Simulation summary

[hybrid DFT (HSE06)] ScNi2Ge3 (I4/mmm), (101) surface, 7.7 Å film: calculated band gap = 0.00 eV
[r2SCAN+rVV10] BaAlSnH (P3m1): hole effective mass (harmonic mean over directions) = 0.220 m0